rev-vdW-DF2 predicts that the surface reaction AlH(CH3)2(a) → AlH(CH3)(a) + CH3(a) on Al-terminated Al3Ti(110) with F preadsorbed at 15.0 atoms nm⁻² (simulation cell of 1.4 nm² in the surface plane) (remark: this method missed its lab check on clean surfaces' barriers; the surface itself rearranges; an adsorbed state may be short-lived; the layer has a lower arrangement that the search missed; the barrier may be too high, as the path starts above the reactants' lowest state; the saddle has no imaginary mode on a rigid slab; the layer rearranges into a higher form than its reference, and a lower one may exist; may include a further rebuilding of the surface; the saddle is mainly another motion than the bond's breaking) has a barrier height from the adsorbed reactant to the transition state of 1.58 eV.

optB88-vdW//rev-vdW-DF2 gives cyclo[CH(SiCl3)CHCHCHCH]* → (Cp)* + SiCl3* on the Si/Ti-terminated C54-TiSi2(131) surface (axes a < b < c) (remark: the same calculation in rev-vdW-DF2 missed its lab check) a barrier height from the adsorbed reactant to the transition state of 0.31 eV and a transition-state energy referenced to the vapour-phase reactant of -1.59 eV.

optB88-vdW//rev-vdW-DF2 gives CH3CH2CH2CH3* → CH3CH2CH2CH2* + H* on Co/Si-terminated CoSi2(110) (remark: the same calculation in rev-vdW-DF2 missed its lab check) a barrier height from the adsorbed reactant to the transition state of 1.06 eV and a transition-state energy referenced to the vapour-phase reactant of 0.52 eV.

r2SCAN+rVV10//rev-vdW-DF2 predicts that the reaction NH3* → NH2* + H* on Mo(321) precovered with 1.2 C6H6 per nm² (1.67 nm² cell) (remark: the same calculation in rev-vdW-DF2 missed its lab check on clean surfaces' barriers) has a barrier height from the adsorbed reactant to the transition state of 0.56 eV and a reverse activation energy relative to the separately adsorbed products of 2.15 eV.

r2SCAN+rVV10//rev-vdW-DF2 predicts that the reaction AlH3(N(CH3)3)* → AlH3* + N(CH3)3* on Al-terminated Al3Ta(110) precovered with 7.2 Cl per nm² (1.4 nm² cell) (remark: the same calculation in rev-vdW-DF2 missed its lab check on clean surfaces' barriers; the surface itself rearranges; an adsorbed state may be short-lived; the layer has a lower arrangement that the search missed; may include a further rebuilding of the surface; further bonds break past the saddle) has a barrier height from the adsorbed reactant to the transition state of 1.46 eV.

RPBE//rev-vdW-DF2 predicts that the reaction Si2Cl6* → 2 SiCl3* on Ni-terminated δ-Ni2Si(100) (axes b < a < c) precovered with 22.9 Ni per nm² (simulation cell of 1.05 nm² in the surface plane) (remark: the path may rise further; only an estimate, as no saddle converged; further bonds break past the saddle; the reactant is unbound in this method, so this means little) has a barrier height from the adsorbed reactant to the transition state of 0.14 eV.

optB88-vdW//rev-vdW-DF2 gives the elementary step SiHSiH* → 2SiH* on the Rh(100) surface (remark: the same calculation in rev-vdW-DF2 missed its lab check; an adsorbate has partly split) a barrier height from the adsorbed reactant to the transition state of 1.05 eV.

rev-vdW-DF2 gives the step SiClCH3* → CH3* + SiCl* on the tetragonal polymorph of MoSi2, (110) facet, Mo/Si-terminated (remark: this method missed its lab check) a barrier height from the adsorbed reactant to the transition state of 0.97 eV.

RPBE//rev-vdW-DF2 gives CH3NCCH* dissociating to CH2NCCH* + H* on Al/Cu-terminated θ-CuAl2(101) a barrier height from the adsorbed reactant to the transition state of 1.11 eV.

r2SCAN+rVV10//rev-vdW-DF2 predicts that the reaction cyclo[CH(SiH2)CHCHCHCH]* → cyclo[CH(SiH)CHCHCHCH]* + H* on Si-terminated Mo5Si3(110) (remark: the same calculation in rev-vdW-DF2 missed its lab check) has a barrier height from the adsorbed reactant to the transition state of 0.58 eV.

r2SCAN+rVV10//rev-vdW-DF2 predicts that Al(CH3CH(CH2)CH3)2(CH2CHCH2)* → Al(CH3CH(CH2)CH3)2* + CH2CHCH2* on Al-terminated NiAl(100) (remark: the same calculation in rev-vdW-DF2 missed its lab check) has a barrier height from the adsorbed reactant to the transition state of 0.34 eV and a transition-state energy referenced to the vapour-phase reactant of -2.91 eV.

RPBE//rev-vdW-DF2 gives CH3CH2OH* → CH2CH2OH* + H* on acac-precovered Ir(111) (3.1 acac/nm²) (1.61 nm² cell, acac: acetylacetonate) (remark: the layer has a lower arrangement that the search missed; the layer rearranges into a higher form than its reference, and a lower one may exist; the search may have missed a lower arrangement of the layer; the reactant is unbound in this method, so this means little) a barrier height from the adsorbed reactant to the transition state of 1.27 eV.